Formula, Symmetry, System, Functional, Remark, Result
SrPtGe (strontium platinum germanide), Pnma, -, DFT (r2SCAN), -, "highest zone-centre line's slope with pressure 4.20 cm⁻¹ per GPa; highest zone-centre line's Grüneisen parameter 1.86; highest Raman-active line's slope with pressure 4.20 cm⁻¹ per GPa; least Grüneisen parameter of a zone-centre line above 50 cm⁻¹ 1.37; bulk modulus under hydrostatic pressure 84 GPa; highest vibration at Γ, without the longitudinal shift 190 cm⁻¹"
MnNiSb2O6, C2/c, -, r²SCAN+U, -, shear modulus 62 GPa; Young's modulus 153 GPa
ordered Mg2.5Zn0.5N2, Pmmn, -, DFT (r2SCAN), -, density 3.32 g/cm³; energy above competing phases 98 meV/atom; cohesive energy 3.62 eV/atom
K-Pt-In compound KPtIn6, P4/mmm, -, DFT (r2SCAN), -, ratio of the second-greatest to the greatest of the three principal plasma energies 1; share of sunlight that a flat surface absorbs 35 %; transmittance of daylight through a film 200 nm thick 0.00 %; plasmonic quality −ε1/ε2 at 555 nm 0.47; reflectance at 555 nm 64 %; contrast of the reflectance between polarisations at 555 nm 19 points
ordered Mg0.5Hg0.5Se0.5S0.5, P3m1, -, TASK, -, computed excess of the least direct gap over the band gap in TASK 0.00 eV
Rb2PdTe2 (rubidium palladium telluride), Immm, -, DFT (r2SCAN), -, density 4.97 g/cm³; energy above competing phases -26 meV/atom; cohesive energy 2.98 eV/atom
Mg3MnSe4 (magnesium manganese selenide), P-43m, -, r²SCAN+rVV10, without LO-TO splitting, top optical phonon 307 cm⁻¹
CuBi2Se3Cl, C2/m, "temperature: 900, bands: hse06, carriers: electrons, doping: 19", r²SCAN's bands fitted to HSE06's (with spin-orbit coupling), -, "band gap of the bands used, in HSE06 with spin-orbit coupling 0.66 eV"